Compound, Symmetry, Case, Theory, Remark, Result
amorphous HfO2 (6.7 OH nm⁻²) with co-adsorbed MoOCl3 and Cl from MoOCl4 dissociation, -, "reaction MoOCl3* + H2 → MoHOCl2* + HCl, 10 Pa gas pressure, 1.19 nm² cell", transition-state theory on rev-vdW-DF2//r2SCAN+rVV10, not checked against measurements; a lower path may exist; one patch of a glass that a learned potential made; other bonds change too; the precursor's own reaction is doubtful; the reference surface relaxed to a lower form, log10(k_−1/s⁻¹) for the reverse step at 250 °C 8.0
zinc-blende SiC, -, "Va_Si defect, 3C polytype, charge +1, spin 1/2, about C2v symmetry, nucleus: Si with 4 C at 1.86 to 1.90 Å, 3.72 Å from the atom with the most spin, mean of 4 alike", r2SCAN on HSE06 geometries, "a lower, rearranged state exists; the state is in doubt; may be spin-contaminated", Voronoi spin population of the atom -0.002 electrons
gas-phase negative ion formation via e⁻ + C2F5I → CF3CFI + F⁻, -, parent molecule: pentafluoroiodoethane, r2SCAN-D4//ωB97X-D3(BJ), not checked against measurements, thermochemical onset at 0 K 1.45 eV
CH3CHNHCH3/Ru(10-15), -, -, rev-vdW-DF2, this method missed its lab check, "formation energy relative to CH4(g), NH3(g) and H2(g) 0.89 eV"
NbAs, I4_1md, "freestanding 0.69-nm-thick (100)-oriented thin film, at 300 K, for charge transport in the [001] direction in a slab of 4 atomic planes", RPBE on rescaled r2SCAN geometries, not checked against measurements; a slightly lower magnetic state may exist, ballistic conductance per unit width for a Fermi level shift of -0.2 eV 0.998 G₀/nm; ballistic conductance per unit width for a Fermi level shift of -0.1 eV 1.34 G₀/nm; ballistic conductance per unit width for a Fermi level shift of +0.1 eV 2.21 G₀/nm; ballistic conductance per unit width for a Fermi level shift of +0.2 eV 2.44 G₀/nm
amorphous In-Ga-Zn oxide (In:Ga:Zn = 2:1:1), -, "O atom (bonded to 1 In, 1 Ga and 1 Zn; 3.75 Å from the defect) at an O vacancy (charge +2; the missing O was bonded to 2 In, 1 Ga and 1 Zn; nearest metals In at 2.1 Å, Zn at 2.4 Å, Ga at 2.4 Å, In at 2.7 Å and In at 3.5 Å)", DFT-r2SCAN, "not checked against measurements; a learned potential made the glass; the structure isn't a minimum in HSE06; without the cell's charged background, about 0.2 eV higher per unit of positive charge; with the core hole its sign may differ", initial-state O 1s binding energy relative to the average for oxygen in the defect-free film 0.01 eV; initial-state O 1s core-level shift (CLS) from the same atom's binding energy in the pristine structure -0.05 eV
a free-standing (100) film of 6 cation layers cut from β (C2/m) Ga2O3, -, "indexed on a 12.2 × 3.0 × 5.8 Å cell, 2×1 cell, with 2 HCl taken up on each face per 35 Å² cell", one-shot HSE06 on r2SCAN+rVV10 orbitals and geometries, this method missed its lab check; sensitive to the arrangement of H; the k-mesh can miss a band edge, ionization energy from the bulk VBM averaged over both surfaces 8.75 eV
wurtzite ZnO, P63mc, "Ag on Zn's site, charge +1, spin 1, about Cs symmetry, nucleus: Zn with 4 O at 1.95 to 1.99 Å, 3.17 Å from the atom with the most spin, mean of 2 alike", DD-PBE0 on HSE06 geometries, -, ⁶⁷Zn quadrupolar coupling constant C_Q 7.96 MHz; Voronoi spin population of the atom 0.007 electrons
Ir(C2H4)2(acac)/Ir(111), -, acac: acetylacetonate, optB88-vdW//rev-vdW-DF2, the same calculation in rev-vdW-DF2 missed its lab check, "adsorption energy E_ads (negative = bound) -2.48 eV; ΔE_f [Ir(s), CH4(g), H2O(g), H2(g) reference] 7.76 eV"
amorphous In-Ga-Zn oxide (In:Ga:Zn = 1:2:1), -, "O atom (bonded to 2 In and 1 Ga at 1.86 to 2.07 Å), defect-free, quenched sample 4", DFT-r2SCAN, such values missed their lab check; a learned potential made the glass, ¹⁷O quadrupolar coupling constant C_Q 5.19 MHz; quadrupole asymmetry parameter η 0.54
Si2N2O, Cmc21, "N on O's site, charge +1, spin 1, about Cs symmetry, nucleus: Si with 4 N at 1.69 to 1.77 Å, 1.77 Å from the atom with the most spin, mean of 2 alike", r2SCAN on HSE06 geometries, "HSE06, which gave the structure, may spread the hole too far", Voronoi spin population of the atom -0.020 electrons
aqueous oxidation of the Si-Si bond of SiH2(OH)-Si(SiH3)(GeH3)2 (a cluster model of SiGe) by peracetic acid, -, "3 additional explicit water molecules, 1 M etchant, stepwise oxidation", ωB97M-V/C-PCM//B3LYP-D4, this method missed its lab check, Gibbs energy of activation at 25 °C taken as the largest increase from the reactants or any preceding minimum 101.9 kJ mol⁻¹; base-10 logarithm of the per-bond Eyring rate in s⁻¹ at 25 °C and an etchant concentration of 1 mol L⁻¹ -5.1
B20 RhGe, P2_13, r2SCAN lattice parameters and atomic positions, r2SCAN + spin-orbit coupling, -, ρ₀λ figure of merit in the constant-mean-free-path approximation 63.2 ×10⁻¹⁶ Ω m²
cleavage of the Ge–O bond by HF in water for the GeF3-OGe(OH)3 cluster model of GeO2, -, "extra explicit waters: 3, etchant: 1 M, mechanism: associative", LC-ωPBE-D3(BJ)/SMD//B3LYP-D4, "this method missed its lab check; no saddle was found, so a constrained structure stands in for it; in ωB97M-V/SMD it lies below a neighboring minimum, so is no barrier from that side", "relative Gibbs energy of TS1 (Ge-F bond forming and H transfer, 25 °C, separated reactants taken as zero) 19.2 kJ mol⁻¹"
"Rh(111) surface reaction step RhF5(s) + AlH3F(s) → RhHF5(s) + AlH2F(s), with (s) denoting an adsorbed surface species", -, -, harmonic transition-state theory on r2SCAN+rVV10//rev-vdW-DF2, "the same calculation in rev-vdW-DF2 missed its lab check on barriers; a bond is so stretched that an adsorbate may be little more than its pieces; a much lower path may exist; only an estimate, as no saddle converged; the slab's lower magnetic state isn't used; further bonds break past the saddle", "log₁₀(k_−1/s⁻¹), reverse step, per site with θ = 1 for each reacting adsorbate, T = 300 °C -0.5"
alpha-quartz SiO2, P3_221, "Tc_Si defect, lowest-energy configuration for each charge state", DFT-HSE06, the spin is unsure; not checked against measurements, "(+/0) charge transition level above the VBM 3.38 eV; pressure dependence of the (+1/0) level above E_V, d(E_T − E_V)/dP 53 meV/GPa; pressure coefficient of E_C − ε(+1/0) 52 meV/GPa"
ZnInGaO4, R3m, "La_Zn defect, ordered host, defect charge +1, defect density 1E20/cm³, carrier scattering of phonons omitted, direction-averaged", HSE06 (partly with r2SCAN force constants) + T-matrix and Boltzmann transport, "the same calculation in r2SCAN missed its lab check on dopants that give free carriers; the defect's scattering is probably a little low; the real, disordered material conducts heat much less well", phonon thermal conductivity k_ph at 300 K for a Casimir length of 20 nm 4.84 W/(m K); phonon thermal conductivity k_ph at 300 K for a Casimir length of 100 nm 7.29 W/(m K); phonon thermal conductivity k_ph at 300 K for a Casimir length of 1000 nm 10.5 W/(m K)
YAl3N4, Cm, "Mo on Y's site, an ordered alloy", r2SCAN with HSE06 band edges, less sure for a partly filled d or f shell; the host's gap may be too narrow, (2+/+) charge transition level above the VBM 2.03 eV; (2+/+) charge transition level below the CBM 1.68 eV; (+/0) charge transition level above the VBM 2.98 eV; (+/0) charge transition level below the CBM 0.73 eV
"the gas-phase dissociation Mo(C4H6)(CO) → Mo(CO) + 1,3-C4H6", -, ligand: butadiene, r2SCAN-D4//ωB97X-D3(BJ), not checked against measurements, bond cleavage energy at 0 K 2.85 eV
aqueous-phase deprotonation reaction C6H10NO6⁺ → C6H9NO6 + H⁺, -, "ligand, in any protonation state: nitrilotriacetate", ωB97M-V/SMD//B3LYP-D4 with 12 explicit outer waters, the method's mean absolute error on like measurements is 1.1 log units; a structure keeps a stray imaginary mode, acid dissociation exponent at 25 °C 1.4; standard reaction free energy ΔG° at 25 °C 7.8 kJ mol⁻¹
gas-phase dissociation TaCl3(OiPr) → TaCl2(OiPr) + Cl, -, -, ωB97M-V//ωB97X-D3(BJ), not checked against measurements; spin-contaminated, bond cleavage energy at 0 K 4.24 eV
gas-phase dipolar dissociation e⁻ + CH3CF2 → CF2⁻ + CH3⁺ + e⁻, -, "parent molecule: 1,1-difluoroethyl radical", CCSD(T)//ωB97X-D3(BJ), not checked against measurements, thermochemical onset at 0 K 12.15 eV
BeO, P63mc, "I2 stacking fault on (0001), under 2% tensile biaxial strain in the plane", PBEsol on r2SCAN geometries, not checked against measurements, planar fault energy 96.0 mJ/m²
C on Se's site in free-standing monolayer 1T-SnSe2, -, -, dielectric-dependent range-separated hybrid r2SCAN, the same atoms are lower as another defect; such values missed their lab check, (2+/+) charge transition level above the VBM 0.66 eV; (2+/+) charge transition level below the CBM 1.71 eV; (+2/+1) transition level referenced to vacuum -6.39 eV; (+/0) charge transition level above the VBM 1.42 eV; (+/0) charge transition level below the CBM 0.94 eV; (+1/0) transition level referenced to vacuum -5.62 eV
the reaction CH3C(CH)O* → CH3C(C)O* + H* on Cu(111), -, -, rev-vdW-DF2, -, length of the breaking C-H bond in the transition state 1.86 angstrom; modulus of the imaginary harmonic frequency of the transition structure on a rigid slab 826 cm^-1; net QTAIM charge on the adsorbate in the transition state -0.84 e; change in forward activation energy on including zero-point energy -0.17 eV
the gas-phase reaction La(OEt)3 + NH3 → La(NH2)(OEt)2 + EtOH, -, -, r2SCAN-D4//PBE0-D3(BJ), not checked against measurements, enthalpy change of the reaction at 298 K 90.2 kJ mol⁻¹
"hydroxylated bixbyite Y2O3(111), with 3.1 bridging OH per nm²", -, surface Y atom (bonded to 5 O; 1.2 Å below the surface's top heavy atom; one of 3 alike), PBEsol ΔSCF on r2SCAN+rVV10 geometries, "its lab check passed, but had no case like this; less sure for a transition metal in a compound", XPS chemical shift of Y 3d5/2 from the substrate component 0.10 eV
"hydroxyl-terminated α-Al2O3(0001) (bridging OH, 15.3 nm⁻²)", -, "ordered monolayer of the silanetriol C18H40O3Si (O-H* + R-Si(OH)3 → O-Si(OH)2R* + H2O, R = octadecyl), 5.11 molecules per square nanometre, with 1 in the computational cell", optB88-vdW on rev-vdW-DF2 geometries, this kind of calculation missed its lab check; such changes were mostly too negative; the silanes aren't cross-linked, coating-induced vacuum level shift without band bending 0.96 eV
single gas-phase pair of neutral F and Ar atoms, -, "lowest state found, E(AB) − E(A) − E(B)", scalar-relativistic LDA, not checked against measurements, interaction energy at a separation of 1.4 Å 4.490 eV; interaction energy at a separation of 1.5 Å 2.595 eV; interaction energy at a separation of 1.6 Å 1.299 eV; interaction energy at a separation of 1.8 Å -0.077 eV; interaction energy at a separation of 2 Å -0.528 eV; interaction energy at a separation of 2.2 Å -0.573 eV
"model native oxide of Cu: Cu2O(100), bridging OH coverage 5.6 per nm²", -, "reaction HfCl4 → HfCl3* + Cl* at a full inhibitor layer of bis(dimethylamino)dimethylsilane (bound by SiMe2(NMe2)2 + H* → SiC4H12N* + C2H7N; 1.4 per nm²), less one molecule per cell,, 10 Pa gas pressure, 1.43 nm² cell", transition-state theory on r2SCAN+rVV10, "not checked against measurements; from a constrained structure, not a true saddle; the top lies beyond the product, and no barrier on the way was located; with estimated vibrations", "log10 A (s⁻¹), reaction from the adsorbed state, 250 °C 13.1"
formation of the CF3C(CF2)CH2⁺ fragment ion via e⁻ + (CF3)2C=CH2 → CF3C(CF2)CH2⁺ + F + 2e⁻ in the gas phase, -, parent molecule: hexafluoroisobutene, CCSD(T)//ωB97X-D3(BJ), -, thermochemical onset at 0 K 13.08 eV
single gas-phase pair of neutral Y and I atoms, -, "lowest state found, E(AB) − E(A) − E(B)", scalar-relativistic PBE0, not checked against measurements, interaction energy at a separation of 2.4 Å -2.976 eV